| Formula | Symmetry | Case | Functional | Density of states within about 0.4 eV of the Fermi level [states/eV per atom] |
|---|---|---|---|---|
| tetragonal Ge$_{2}$TaZr$_{2}$ | P4/mbm | neutral tantalum vacancy defect (VTa), 40-atom cell | GGA-PBEsol | 0.524 |
| tetragonal AgCu$_{2}$Mg$_{3}$ | P4/mmm | neutral carbon in an interstitial position (C$_{\mathrm{i}}$), 24-atom cell | r2SCAN+SOC | 0.281 |
| Ir4Pd5 | I4/mmm | - | LDA | 1.426 |
| tetragonal Mg$_{3}$Rh$_{4}$Ti | P4/mmm | - | r2SCAN+D3(BJ) | 0.377 |